Within r²SCAN, YBi2Cu2O4Se2 (I4/mmm) is found to have an yttrium 4d occupation number per atom of 1.1, a centre of gravity of the occupied Y 4d states with respect to the Fermi energy of -4.26 eV, a bismuth 6s occupation number per atom of 1.7, a centre of gravity of the occupied Bi 6s states with respect to the Fermi energy of -9.58 eV, a bismuth 6p occupation number per atom of 1.5 and a centre of gravity of the occupied Bi 6p states with respect to the Fermi energy of -4.67 eV.

Within r²SCAN+U, orthorhombic manganese tantalum niobium oxide (MnTaNbO₆) (P2₁2₁2, orthorhombic) is found to have a manganese 3d occupation number per atom of 5.1, a centroid of the occupied Mn 3d PDOS (E_VBM = 0) of -2.12 eV, a tantalum 5d occupation number per atom of 2.3, a centroid of the occupied Ta 5d PDOS (E_VBM = 0) of -4.83 eV, a niobium 4d occupation number per atom of 2.5 and a centroid of the occupied Nb 4d PDOS (E_VBM = 0) of -4.86 eV.

tetragonal Cr-Pt-Sn compound CrPt₁₂Sn₃ (P4/mmm, tetragonal) was studied in r²SCAN, where its chromium 3d occupation number per atom equals 4.9, its centre of gravity of the occupied Cr 3d states with respect to the Fermi energy equals -1.94 eV, its platinum 5d occupation number per atom equals 9.0, its centre of gravity of the occupied Pt 5d states with respect to the Fermi energy equals -3.48 eV, its tin 5s occupation number per atom equals 1.4 and its centre of gravity of the occupied Sn 5s states with respect to the Fermi energy equals -8.28 eV.

rhombohedral Mg-Hf-Fe compound Mg₃HfFe₈ (R3m, rhombohedral) was studied in r²SCAN, where its hafnium 5d occupation number per atom equals 3.4, its centre of gravity of the occupied Hf 5d states with respect to the Fermi energy equals -2.19 eV, its iron 3d occupation number per atom equals 6.8 and its centre of gravity of the occupied Fe 3d states with respect to the Fermi energy equals -2.36 eV.

Within r²SCAN, cubic antiperovskite Ca₃PbO is found to have a lead 6s occupation number per atom of 1.7, a centroid of the occupied Pb 6s PDOS (E_VBM = 0) of -8.63 eV, a lead 6p occupation number per atom of 4.5, a centroid of the occupied Pb 6p PDOS (E_VBM = 0) of -1.75 eV, an oxygen 2p occupation number per atom of 5.4 and a centroid of the occupied O 2p PDOS (E_VBM = 0) of -5.05 eV.

Within r²SCAN, YIrCu4 (F-43m) is found to have an yttrium 4d occupation number per atom of 2.4, a centre of gravity of the occupied Y 4d states with respect to the Fermi energy of -3.01 eV, an iridium 5d occupation number per atom of 8.3, a centre of gravity of the occupied Ir 5d states with respect to the Fermi energy of -2.00 eV, a copper 3d occupation number per atom of 9.7 and a centre of gravity of the occupied Cu 3d states with respect to the Fermi energy of -3.20 eV.

cubic Sc-Zr-Ir-Pt compound ScZrIrPt (F4̄3m, cubic) was studied in r²SCAN, where its scandium 3d occupation number per atom equals 1.8, its centre of gravity of the occupied Sc 3d states with respect to the Fermi energy equals -3.18 eV, its zirconium 4d occupation number per atom equals 3.0, its centre of gravity of the occupied Zr 4d states with respect to the Fermi energy equals -3.37 eV, its iridium 5d occupation number per atom equals 8.1 and its centre of gravity of the occupied Ir 5d states with respect to the Fermi energy equals -3.17 eV.

Ba2Pt3InGa4 (P-4m2) was studied in r²SCAN, where its barium 5p occupation number per atom equals 5.9, its centre of gravity of the occupied Ba 5p states with respect to the Fermi energy equals -13.30 eV, its platinum 5d occupation number per atom equals 9.1, its centre of gravity of the occupied Pt 5d states with respect to the Fermi energy equals -3.19 eV, its indium 5s occupation number per atom equals 1.1 and its centre of gravity of the occupied In 5s states with respect to the Fermi energy equals -6.02 eV.

Within r²SCAN, MnPt5Sn (P4/mmm) is found to have a tin 5p occupation number per atom of 2.6 and a centre of gravity of the occupied Sn 5p states with respect to the Fermi energy of -3.89 eV.

trigonal manganese iridium telluride (Mn₂IrTe₆) (P3̄1m, trigonal) was studied in r²SCAN+rVV10, where its tellurium 5p occupation number per atom equals 4.3 and its centre of gravity of the occupied Te 5p states with respect to the Fermi energy equals -3.17 eV.

Within r²SCAN, tetragonal Sc₂V₂Ge₂N (I4/mmm, tetragonal) is found to have a germanium 4p occupation number per atom of 3.4, a centre of gravity of the occupied Ge 4p states with respect to the Fermi energy of -2.77 eV, a nitrogen 2p occupation number per atom of 4.2 and a centre of gravity of the occupied N 2p states with respect to the Fermi energy of -5.44 eV.

monoclinic lanthanum ruthenium selenide (La₄RuSe₃) (P2/c, monoclinic) was studied in r²SCAN+rVV10, where its selenium 4p occupation number per atom equals 4.5 and its centre of gravity of the occupied Se 4p states with respect to the Fermi energy equals -4.06 eV.

Within r²SCAN+U, monoclinic tantalum vanadium oxide (Ta₃VO₈) (Cm, monoclinic) is found to have a tantalum 5d occupation number per atom of 2.5, a centre of gravity of the occupied Ta 5d states with respect to the Fermi energy of -6.87 eV, a vanadium 3d occupation number per atom of 3.4, a centre of gravity of the occupied V 3d states with respect to the Fermi energy of -1.86 eV, an oxygen 2p occupation number per atom of 4.9 and a centre of gravity of the occupied O 2p states with respect to the Fermi energy of -6.29 eV.

CsTmP4O12·6H2O (C2/c) was studied in r²SCAN, where its cesium 5p occupation number per atom equals 6.0, its centroid of the occupied Cs 5p PDOS (E_VBM = 0) equals -5.08 eV, its thulium 5d occupation number per atom equals 1.1, its centroid of the occupied Tm 5d PDOS (E_VBM = 0) equals -3.31 eV, its hydrogen 1s occupation number per atom equals 0.4 and its centroid of the occupied H 1s PDOS (E_VBM = 0) equals -6.11 eV.

Within r²SCAN, CaNiRhSi2 (I-4m2) is found to have a nickel 3d occupation number per atom of 8.9, a centre of gravity of the occupied Ni 3d states with respect to the Fermi energy of -2.41 eV, a rhodium 4d occupation number per atom of 8.5, a centre of gravity of the occupied Rh 4d states with respect to the Fermi energy of -3.46 eV, a silicon 3p occupation number per atom of 3.1 and a centre of gravity of the occupied Si 3p states with respect to the Fermi energy of -3.64 eV.

Within r²SCAN, orthorhombic La-In-Al compound La₈InAl₂ (Immm, orthorhombic) is found to have an indium 5p occupation number per atom of 2.1, a centre of gravity of the occupied In 5p states with respect to the Fermi energy of -1.46 eV, an aluminum 3p occupation number per atom of 2.0 and a centre of gravity of the occupied Al 3p states with respect to the Fermi energy of -1.43 eV.